Computed values

Compound & Space group & Theory & Upper limit of the phonon spectrum [1/cm] & Mean phonon frequency [1/cm] & T$_{D}$ derived from the average phonon frequency [K] & Maximum phonon gap [1/cm] & Zero-point energy [meV atom⁻¹] & Specific heat at constant volume at 298 K [J/(g K)] \\
\hline
IrSF & R3m & r²SCAN+rVV10 & 480 & 265 & 509 & 33 & 49.4 & 0.263 \\